Calculations on a neutral Au-on-Al antisite (AuAl) in AlAuHf in F4̄3m, no. 216 (48-atom cell, from the pure elements) with r2SCAN+D3(BJ)-ATM (remark: doubtful) yield a ΔEf of 1.43 eV.

With r2SCAN+rVV10, we obtain for a 2D sheet of CrTe₂I in C2/m, no. 12 (1 layer) a magnetic moment of 0.75 Bohr magnetons per atom.